Simulation summary

Q: What does binary-encounter-Bethe (BEB) theory on Hartree-Fock orbitals with an ωB97M-V threshold give for gaseous AsCl2(hmds) (name: (bis(trimethylsilyl)amino)dichloroarsine) (remark: not checked against measurements)?
A: The total EI cross section (10 eV) is 0.114 Å², the total EI cross section (12 eV) is 0.697 Å², the total EI cross section (15 eV) is 3.58 Å², the total EI cross section (20 eV) is 11.6 Å², the total EI cross section (30 eV) is 23.0 Å² and the total EI cross section (50 eV) is 32.2 Å².

Q: What does binary-encounter-Bethe (BEB) theory on G0W0 levels//ωB97X-D3(BJ) give for gaseous MoCl3(OMe) (name: trichloro(methoxo)molybdenum) (remark: not checked against measurements)?
A: The total EI cross section (10 eV) is 0.170 Å², the total EI cross section (12 eV) is 0.550 Å², the total EI cross section (15 eV) is 2.98 Å², the total EI cross section (20 eV) is 7.63 Å², the total EI cross section (30 eV) is 13.9 Å² and the total EI cross section (50 eV) is 18.9 Å².

Q: What does binary-encounter-Bethe (BEB) theory on G0W0 levels//ωB97X-D3(BJ) give for gaseous MgEt(NH2) (name: amido(ethyl)magnesium) (remark: not checked against measurements)?
A: The total EI cross section (10 eV) is 0.409 Å², the total EI cross section (12 eV) is 1.13 Å², the total EI cross section (15 eV) is 2.77 Å², the total EI cross section (20 eV) is 5.72 Å², the total EI cross section (30 eV) is 9.53 Å² and the total EI cross section (50 eV) is 12.2 Å².

Q: What does binary-encounter-Bethe (BEB) theory on G0W0 levels//ωB97X-D3(BJ) give for gaseous AlCl2(OH2) (name: aquadichloroaluminium) (remark: not checked against measurements)?
A: The total EI cross section (10 eV) is 0.342 Å², the total EI cross section (12 eV) is 0.756 Å², the total EI cross section (15 eV) is 2.62 Å², the total EI cross section (20 eV) is 5.58 Å², the total EI cross section (30 eV) is 9.41 Å² and the total EI cross section (50 eV) is 12.2 Å².

Q: What does binary-encounter-Bethe (BEB) theory on G0W0 levels//ωB97X-D3(BJ) give for gaseous Pt(PF3)2 (name: bis(trifluorophosphine)platinum) (remark: not checked against measurements)?
A: The total EI cross section (10 eV) is 0.240 Å², the total EI cross section (12 eV) is 1.23 Å², the total EI cross section (15 eV) is 2.77 Å², the total EI cross section (20 eV) is 5.64 Å², the total EI cross section (30 eV) is 11.2 Å² and the total EI cross section (50 eV) is 16.5 Å².

Q: What does binary-encounter-Bethe (BEB) theory on G0W0 levels//ωB97X-D3(BJ) give for gaseous TaO(OH)2 (name: dihydroxooxotantalum) (remark: not checked against measurements)?
A: The total EI cross section (10 eV) is 0.211 Å², the total EI cross section (12 eV) is 0.475 Å², the total EI cross section (15 eV) is 1.69 Å², the total EI cross section (20 eV) is 3.86 Å², the total EI cross section (30 eV) is 6.86 Å² and the total EI cross section (50 eV) is 9.52 Å².

Task: estimate the binary-encounter-Bethe (BEB) theory on G0W0 levels//ωB97X-D3(BJ) result for gaseous BiCl (name: bismuth monochloride) (remark: not checked against measurements).
Answer: total EI cross section (10 eV) 0.486 Å², total EI cross section (12 eV) 1.20 Å², total EI cross section (15 eV) 2.91 Å², total EI cross section (20 eV) 5.07 Å², total EI cross section (30 eV) 7.56 Å² and total EI cross section (50 eV) 8.90 Å²

Task: estimate the binary-encounter-Bethe (BEB) theory on G0W0 levels//ωB97X-D3(BJ) result for gaseous IrCl(PF3) (name: chloro(trifluorophosphine)iridium) (remark: not checked against measurements).
Answer: total EI cross section (10 eV) 0.0232 Å², total EI cross section (12 eV) 0.690 Å², total EI cross section (15 eV) 2.54 Å², total EI cross section (20 eV) 5.51 Å², total EI cross section (30 eV) 10.2 Å² and total EI cross section (50 eV) 14.3 Å²

Task: estimate the binary-encounter-Bethe (BEB) theory on G0W0 levels//ωB97X-D3(BJ) result for gaseous Mg(OH)(OtBu) (name: (tert-butoxo)(hydroxo)magnesium) (remark: not checked against measurements).
Answer: total EI cross section (10 eV) 0.0800 Å², total EI cross section (12 eV) 0.647 Å², total EI cross section (15 eV) 2.57 Å², total EI cross section (20 eV) 6.72 Å², total EI cross section (30 eV) 12.6 Å² and total EI cross section (50 eV) 17.4 Å²

Q: What does binary-encounter-Bethe (BEB) theory on G0W0 levels//ωB97X-D3(BJ) give for gaseous GaCl(OH) (name: chloro(hydroxo)gallium) (remark: not checked against measurements)?
A: The total EI cross section (10 eV) is 0.0722 Å², the total EI cross section (12 eV) is 0.267 Å², the total EI cross section (15 eV) is 1.37 Å², the total EI cross section (20 eV) is 3.27 Å², the total EI cross section (30 eV) is 5.75 Å² and the total EI cross section (50 eV) is 7.87 Å².

Q: What does binary-encounter-Bethe (BEB) theory on G0W0 levels//ωB97X-D3(BJ) give for gaseous Si(nPr)F2 (name: difluoro(propyl)silicon) (remark: not checked against measurements)?
A: The total EI cross section (10 eV) is 0.100 Å², the total EI cross section (12 eV) is 0.286 Å², the total EI cross section (15 eV) is 1.16 Å², the total EI cross section (20 eV) is 3.77 Å², the total EI cross section (30 eV) is 8.18 Å² and the total EI cross section (50 eV) is 12.1 Å².

Task: estimate the binary-encounter-Bethe (BEB) theory on Hartree-Fock orbitals with an ωB97M-V threshold result for gaseous Ti(O)H (name: hydridooxotitanium) (remark: not checked against measurements; its ionization threshold is unsure).
Answer: total EI cross section (10 eV) 0.0877 Å², total EI cross section (12 eV) 0.459 Å², total EI cross section (15 eV) 1.50 Å², total EI cross section (20 eV) 2.94 Å², total EI cross section (30 eV) 4.61 Å² and total EI cross section (50 eV) 5.83 Å²

Task: estimate the binary-encounter-Bethe (BEB) theory on G0W0 levels//ωB97X-D3(BJ) result for gaseous Co(NH2)2 (name: diamidocobalt) (remark: not checked against measurements).
Answer: total EI cross section (10 eV) 0.270 Å², total EI cross section (12 eV) 0.889 Å², total EI cross section (15 eV) 2.06 Å², total EI cross section (20 eV) 4.10 Å², total EI cross section (30 eV) 6.85 Å² and total EI cross section (50 eV) 9.28 Å²

Q: What does binary-encounter-Bethe (BEB) theory on G0W0 levels//ωB97X-D3(BJ) give for gaseous WF5 (name: tungsten pentafluoride) (remark: not checked against measurements)?
A: The total EI cross section (10 eV) is 0.0256 Å², the total EI cross section (12 eV) is 0.114 Å², the total EI cross section (15 eV) is 0.237 Å², the total EI cross section (20 eV) is 1.49 Å², the total EI cross section (30 eV) is 4.52 Å² and the total EI cross section (50 eV) is 7.76 Å².

Q: What does binary-encounter-Bethe (BEB) theory on G0W0 levels//ωB97X-D3(BJ) give for gaseous HfCl3(NHMe) (name: trichloro(methylamido)hafnium) (remark: not checked against measurements)?
A: The total EI cross section (10 eV) is 0.00255 Å², the total EI cross section (12 eV) is 0.275 Å², the total EI cross section (15 eV) is 2.77 Å², the total EI cross section (20 eV) is 7.59 Å², the total EI cross section (30 eV) is 13.9 Å² and the total EI cross section (50 eV) is 18.8 Å².

Task: estimate the binary-encounter-Bethe (BEB) theory on G0W0 levels//ωB97X-D3(BJ) result for gaseous SeCl(SH) (name: chloro(sulfanyl)selenium) (remark: not checked against measurements).
Answer: total EI cross section (10 eV) 0.126 Å², total EI cross section (12 eV) 0.818 Å², total EI cross section (15 eV) 2.59 Å², total EI cross section (20 eV) 5.61 Å², total EI cross section (30 eV) 9.35 Å² and total EI cross section (50 eV) 11.9 Å²

Q: What does binary-encounter-Bethe (BEB) theory on G0W0 levels//ωB97X-D3(BJ) give for gaseous TeBr4 (name: tellurium tetrabromide) (remark: not checked against measurements)?
A: The total EI cross section (10 eV) is 0.0718 Å², the total EI cross section (12 eV) is 1.67 Å², the total EI cross section (15 eV) is 5.62 Å², the total EI cross section (20 eV) is 11.4 Å², the total EI cross section (30 eV) is 18.2 Å² and the total EI cross section (50 eV) is 22.3 Å².

Q: What does binary-encounter-Bethe (BEB) theory on G0W0 levels//ωB97X-D3(BJ) give for gaseous MnH(CO)5 (name: pentacarbonylhydridomanganese) (remark: not checked against measurements)?
A: The total EI cross section (10 eV) is 0.230 Å², the total EI cross section (12 eV) is 0.768 Å², the total EI cross section (15 eV) is 1.64 Å², the total EI cross section (20 eV) is 4.68 Å², the total EI cross section (30 eV) is 10.6 Å² and the total EI cross section (50 eV) is 16.3 Å².

Task: estimate the binary-encounter-Bethe (BEB) theory on G0W0 levels//ωB97X-D3(BJ) result for gaseous CoMe(CO) (name: carbonyl(methyl)cobalt) (remark: not checked against measurements).
Answer: total EI cross section (10 eV) 0.252 Å², total EI cross section (12 eV) 0.843 Å², total EI cross section (15 eV) 1.97 Å², total EI cross section (20 eV) 3.97 Å², total EI cross section (30 eV) 7.07 Å² and total EI cross section (50 eV) 9.78 Å²

Q: What does binary-encounter-Bethe (BEB) theory on G0W0 levels//ωB97X-D3(BJ) give for gaseous [InI3]2 (name: indium triiodide dimer) (remark: not checked against measurements)?
A: The total EI cross section (10 eV) is 0.268 Å², the total EI cross section (12 eV) is 4.52 Å², the total EI cross section (15 eV) is 12.4 Å², the total EI cross section (20 eV) is 22.3 Å², the total EI cross section (30 eV) is 33.5 Å² and the total EI cross section (50 eV) is 39.8 Å².

Task: estimate the binary-encounter-Bethe (BEB) theory on G0W0 levels//ωB97X-D3(BJ) result for gaseous PdMe2 (name: dimethylpalladium) (remark: not checked against measurements).
Answer: total EI cross section (10 eV) 0.453 Å², total EI cross section (12 eV) 1.41 Å², total EI cross section (15 eV) 3.22 Å², total EI cross section (20 eV) 6.38 Å², total EI cross section (30 eV) 10.5 Å² and total EI cross section (50 eV) 13.6 Å²

Task: estimate the binary-encounter-Bethe (BEB) theory on G0W0 levels//ωB97X-D3(BJ) result for gaseous SnMe3(CH2Ph) (name: (benzyl)trimethyltin) (remark: not checked against measurements).
Answer: total EI cross section (10 eV) 0.573 Å², total EI cross section (12 eV) 2.13 Å², total EI cross section (15 eV) 5.63 Å², total EI cross section (20 eV) 12.9 Å², total EI cross section (30 eV) 23.0 Å² and total EI cross section (50 eV) 30.4 Å²

Task: estimate the binary-encounter-Bethe (BEB) theory on G0W0 levels//ωB97X-D3(BJ) result for gaseous MoCl4(OtBu) (name: (tert-butoxo)tetrachloromolybdenum) (remark: not checked against measurements).
Answer: total EI cross section (10 eV) 0.0647 Å², total EI cross section (12 eV) 0.969 Å², total EI cross section (15 eV) 4.52 Å², total EI cross section (20 eV) 11.9 Å², total EI cross section (30 eV) 22.1 Å² and total EI cross section (50 eV) 30.1 Å²

Task: estimate the binary-encounter-Bethe (BEB) theory on G0W0 levels//ωB97X-D3(BJ) result for gaseous ReO2(NMe2) (name: (dimethylamido)dioxorhenium) (remark: not checked against measurements).
Answer: total EI cross section (10 eV) 0.301 Å², total EI cross section (12 eV) 0.845 Å², total EI cross section (15 eV) 2.29 Å², total EI cross section (20 eV) 5.64 Å², total EI cross section (30 eV) 10.6 Å² and total EI cross section (50 eV) 15.0 Å²